(0001)-oriented Ag2CaTe2 surface (P-3m1, no. 164) / r²SCAN / surface energy per unit area 0.3 J/m²
ScAg2In (Fm-3m) / r2SCAN+rVV10 / enthalpy of formation -0.3 eV per atom